Formula; Functional; Remark; Result
tetragonal BaCu2O2 (001) on a cubic InP (100) substrate; r²SCAN+rVV10 with HSE06 band edges; -; "valence offset (film less substrate) -0.170 eV; conduction offset (film less substrate) 1.03 eV"
TiSi on an In2AsP (001) substrate; r²SCAN with HSE06 band edges; "this method failed a lab check: a barrier's change between two contacts on one III–V crystal; this method failed a lab check: a barrier's change between two nitrides or other such compounds on Si or Ge"; "electron barrier 0.0190 eV; hole barrier 0.732 eV"
orthorhombic ScGe (001) on monoclinic Al2Ge2O7 (100); r²SCAN+rVV10; -; "shortest distance across 2.00 Å; interface dipole -1.36 eV"
cubic InTe (100) on orthorhombic ZrO2 (100); r²SCAN+rVV10; this method failed a lab check: work of separation; work of separation 0.558 J/m²
tetragonal CdZnTe2 (100) [zincblende (110)] on an orthorhombic Sr2Si (100) substrate; r²SCAN+rVV10 with HSE06 band edges; -; "valence offset (film less substrate) -0.790 eV; conduction offset (film less substrate) -0.0532 eV"
cubic TbAs (100) on cubic SrS (100); r²SCAN+rVV10; this method failed a lab check: work of separation; work of separation 1.37 J/m²
tetragonal Ca4P2O (101) on orthorhombic YCuS2 (100), fit 3; r²SCAN+rVV10; -; "work of separation 0.762 J/m²; shortest distance across 2.74 Å; interface dipole -1.89 eV"
cubic GaAs (111)B on rhombohedral Bi2Se3 (0001); r²SCAN+rVV10; -; "work of separation 0.221 J/m²; shortest distance across 2.55 Å; interface dipole 0.336 eV"
tetragonal Sr2ZnN2 (001) on cubic CaS (100), fit 2; r²SCAN+rVV10; -; "work of separation 0.864 J/m²; shortest distance across 2.59 Å; interface dipole -2.25 eV"
cubic MgAg (100) on cubic CaO (100); r²SCAN+rVV10; this method failed a lab check: work of separation; work of separation 1.47 J/m²
W (110) (Pm-3n) on cubic LaZn (110); r²SCAN+rVV10; -; "work of separation 3.51 J/m²; shortest distance across 2.52 Å; contact potential 0.847 eV"
Fd-3m TiW(110) [bcc (110)] on I-42m Cu2HgGeS4(110); r²SCAN+rVV10; -; "shortest distance across 2.36 Å; interface dipole -0.575 eV"
cubic TlBr (100) on a hexagonal MoSe2 (0001) substrate; r²SCAN+rVV10 with HSE06 band edges; -; "valence offset (film less substrate) 0.196 eV; conduction offset (film less substrate) 0.645 eV"
cubic C (110) on orthorhombic GdAlO3 (100), fit 2; r²SCAN+rVV10; -; shortest distance across 1.41 Å
hexagonal TaB2 (0001) on orthorhombic PbO (100); r²SCAN+rVV10; this method failed a lab check: work of separation; work of separation 1.41 J/m²
P-3m1 Er2O2Se(0001) on Ibam Ba2ZnAs2(110); r²SCAN+rVV10; -; "work of separation 0.474 J/m²; shortest distance across 2.69 Å; interface dipole 0.748 eV"